Calculated properties

Within CCSD(T)//ωB97X-D3(BJ), the gas-phase dissociative electron attachment e⁻ + SiH(NSi2H6) → SiH⁻ + NSi2H6 (remark: not checked against measurements) is found to have a 0 K thermochemical threshold energy of 3.44 eV.
the gas-phase dissociative ionization e⁻ + SiBr(OMe)3 → Si(OMe)3 + Br⁺ + 2 e⁻ was studied in PBE0-D3(BJ)//ωB97X-D3(BJ) (remark: not checked against measurements), where its 0 K thermochemical threshold energy equals 16.09 eV.
the gas-phase ionizing electron–Ga(GeH3)Cl2 collision yielding Cl + Ga(GeH3)Cl⁺ + 2e with the ion in a rearranged structure was studied in B2GP-PLYP-D3(BJ)//ωB97X-D3(BJ) (remark: not checked against measurements), where its 0 K thermochemical threshold energy equals 10.53 eV.
Within r2SCAN-D4//ωB97X-D3(BJ), the gas-phase ion-pair formation e⁻ + SiF2(OiPr) → SiF(OiPr)⁺ + F⁻ + e⁻ (remark: not checked against measurements) is found to have a 0 K thermochemical threshold energy of 10.36 eV.
Within PBE0-D3(BJ)//ωB97X-D3(BJ), the gas-phase dissociative electron attachment e⁻ + In(dmp) → In⁻ + dmp (dmp: 3-dimethylaminopropyl) (remark: not checked against measurements; an atom's spin-orbit lowering may be too small) is found to have a 0 K thermochemical threshold energy of 2.00 eV.
the reaction GaHBr2(g) + e⁻ → GaBr2(g) + H⁻(g) was studied in B2GP-PLYP-D3(BJ)//ωB97X-D3(BJ) (remark: not checked against measurements), where its 0 K thermochemical threshold energy equals 2.58 eV.
Within ωB97M-V//ωB97X-D3(BJ), the gas-phase dissociative electron attachment e⁻ + Si(SiMe3)F2 → Si(SiMe3)F + F⁻ (remark: not checked against measurements) is found to have a 0 K thermochemical threshold energy of 2.13 eV.
Within CCSD(T)//ωB97X-D3(BJ), the ionizing collision of an electron with a free VO(NH2) molecule producing V(NH2) + O⁺ + 2e (remark: not checked against measurements; a large triples correction) is found to have a 0 K thermochemical threshold energy of 20.04 eV.
Within r2SCAN-D4//ωB97X-D3(BJ), the gas-phase dissociative electron attachment e⁻ + MoCl(PMe3)2 → Mo(PMe3)2 + Cl⁻ (remark: not checked against measurements) is found to have a 0 K thermochemical threshold energy of 1.66 eV.
the gas-phase dissociative electron attachment e⁻ + MoClBr → MoCl + Br⁻ was studied in CCSD(T)//ωB97X-D3(BJ) (remark: not checked against measurements), where its 0 K thermochemical threshold energy equals 0.05 eV.
the gas-phase dissociative ionization e⁻ + PhCN → C7H4N⁺ (SMILES N#Cc1[c]cccc1) + H + 2 e⁻ (parent molecule: benzonitrile) was studied in B2GP-PLYP-D3(BJ)//ωB97X-D3(BJ) (remark: this method's mean absolute error is over its lab check's limit), where its 0 K thermochemical threshold energy equals 13.80 eV.
the gas-phase DEA pathway from Rh(SiH3)(CO) to the fragment anion SiH3⁻ and its neutral counterpart Rh(CO) was studied in CCSD(T)//ωB97X-D3(BJ) (remark: not checked against measurements; some of this molecule's thresholds have a large triples correction), where its 0 K thermochemical threshold energy equals 1.61 eV.
the gas-phase dissociative ionization e⁻ + Hf(OMe)4(NCMe) → Hf(OMe)3(NCMe) + OCH3⁺ (rearranged) + 2 e⁻ (NCMe: acetonitrile) was studied in ωB97M-V//ωB97X-D3(BJ) (remark: not checked against measurements), where its 0 K thermochemical threshold energy equals 11.48 eV.
the electron-attachment-induced fragmentation of vapor-phase C6F14 into CF3CFCF2CF2CF2CF3⁻ and neutral F (parent molecule: perfluorohexane) was studied in ωB97M-V//ωB97X-D3(BJ) (remark: not checked against measurements), where its 0 K thermochemical threshold energy equals 2.09 eV.
Within PBE0-D3(BJ)//ωB97X-D3(BJ), the gas-phase ion-pair formation e⁻ + W(CO)3(N2) → W(CO)3⁻ + N2⁺ + e⁻ (remark: not checked against measurements) is found to have a 0 K thermochemical threshold energy of 15.04 eV.
Within ωB97M-V//ωB97X-D3(BJ), the gas-phase dissociative electron attachment e⁻ + SiEtF2 → SiF2 + C2H5⁻ (remark: not checked against measurements) is found to have a 0 K thermochemical threshold energy of 1.70 eV.
Within ωB97M-V//ωB97X-D3(BJ), the Al(CF3)⁻ + CF3 channel of dissociative attachment to Al(CF3)2 in the gas phase (remark: not checked against measurements) is found to have a 0 K thermochemical threshold energy of 1.02 eV.
Within r2SCAN-D4//ωB97X-D3(BJ), dissociative ionization of gaseous Ti(NH3) by electron impact yielding Ti⁺ + NH3 + 2 e⁻ (remark: not checked against measurements) is found to have a 0 K thermochemical threshold energy of 7.07 eV.
the gas-phase dissociative electron attachment e⁻ + CoS2 → CoS⁻ + S was studied in CCSD(T)//ωB97X-D3(BJ) (remark: not checked against measurements; a ground state's spin is unsure), where its 0 K thermochemical threshold energy equals 0.81 eV.
Within r2SCAN-D4//ωB97X-D3(BJ), the gas-phase EI fragmentation TiF4(AsH3) + e⁻ → [TiF3(AsH3)]⁺ + F + 2e⁻ (remark: not checked against measurements) is found to have a 0 K thermochemical threshold energy of 12.90 eV.
the gas-phase dissociative electron attachment e⁻ + ZnMe(CF3) → ZnMe + CF3⁻ was studied in PBE0-D3(BJ)//ωB97X-D3(BJ) (remark: not checked against measurements), where its 0 K thermochemical threshold energy equals 1.53 eV.
the gas-phase dissociative electron attachment e⁻ + c-C4F8 → c-C4F7⁻ + F (parent molecule: octafluorocyclobutane) was studied in B2GP-PLYP-D3(BJ)//ωB97X-D3(BJ) (remark: not checked against measurements), where its 0 K thermochemical threshold energy equals 1.67 eV.
the gas-phase dissociative ionization e⁻ + InMe(acac) → In(acac) + CH3⁺ + 2 e⁻ (acac: acetylacetonato) was studied in ωB97M-V//ωB97X-D3(BJ) (remark: not checked against measurements), where its 0 K thermochemical threshold energy equals 10.49 eV.
Within B2GP-PLYP-D3(BJ)//ωB97X-D3(BJ), the gas-phase dissociative ionization e⁻ + Ru(EtCp)Me(CO) → RuMe(CO) + EtCp⁺ + 2 e⁻ (remark: not checked against measurements; a ground state's spin is unsure) is found to have a 0 K thermochemical threshold energy of 11.91 eV.
Within PBE0-D3(BJ)//ωB97X-D3(BJ), the gas-phase dissociative ionization e⁻ + Mg(vinyl)Cl → Mg(vinyl) + Cl⁺ + 2 e⁻ (remark: not checked against measurements) is found to have a 0 K thermochemical threshold energy of 17.72 eV.
Within PBE0-D3(BJ)//ωB97X-D3(BJ), the electron-impact fragmentation of CH3CHF2 gas into the cation CH3CHF⁺ and the atomic anion F⁻ (parent molecule: 1,1-difluoroethane) (remark: not checked against measurements) is found to have a 0 K thermochemical threshold energy of 9.71 eV.
Within ωB97M-V//ωB97X-D3(BJ), the electron-impact fragmentation of TaOBr2 gas into the cation TaOBr⁺ and the atomic anion Br⁻ (remark: not checked against measurements) is found to have a 0 K thermochemical threshold energy of 9.16 eV.
the gas-phase dissociative ionization e⁻ + SOF4 → SOF3⁺ + F + 2 e⁻ was studied in PBE0-D3(BJ)//ωB97X-D3(BJ) (remark: not checked against measurements), where its 0 K thermochemical threshold energy equals 12.31 eV.
the gas-phase dissociative ionization e⁻ + Ir(CO)(NH3) → Ir(CO) + NH3⁺ + 2 e⁻ was studied in CCSD(T)//ωB97X-D3(BJ) (remark: not checked against measurements), where its 0 K thermochemical threshold energy equals 11.92 eV.
the gas-phase ion-pair formation e⁻ + TiCl3(OtBu) → TiCl2(OtBu)⁺ + Cl⁻ + e⁻ was studied in PBE0-D3(BJ)//ωB97X-D3(BJ) (remark: not checked against measurements), where its 0 K thermochemical threshold energy equals 8.33 eV.
Within ωB97M-V//ωB97X-D3(BJ), the electron-induced dipolar dissociation of gaseous ZrCl(OH)2 into ZrCl(OH)⁺ and OH⁻ (remark: not checked against measurements) is found to have a 0 K thermochemical threshold energy of 10.65 eV.
the gas-phase dissociative ionization e⁻ + CoCl2(NH3) → CoCl(NH3) + Cl⁺ + 2 e⁻ was studied in B2GP-PLYP-D3(BJ)//ωB97X-D3(BJ) (remark: not checked against measurements; spin-contaminated), where its 0 K thermochemical threshold energy equals 16.32 eV.